First-principles data

Hf3Al3C5 (P63/mmc), single germanium impurity atom
functional: PBEsol
heat of solution of Ge on C's site: 1.91 eV
heat of solution of Ge on C's site at saturation: 1.97 eV
change of volume by one atom of Ge on C's site: 14.2 Å³

ZrNb5C5 (C2/m), dilute Ge solute
functional: r²SCAN
heat of solution of Ge on C's site: 2.42 eV
heat of solution of Ge on C's site at saturation: 3.56 eV
change of volume by one atom of Ge on C's site: 14.1 Å³

Nb2C (P-3m1), single germanium impurity atom
functional: r²SCAN
heat of solution of Ge on C's site: 2.29 eV
heat of solution of Ge on C's site at saturation: 3.82 eV
change of volume by one atom of Ge on C's site: 12.0 Å³
binding energy of Ge on C's site with a vacancy: 0.30 eV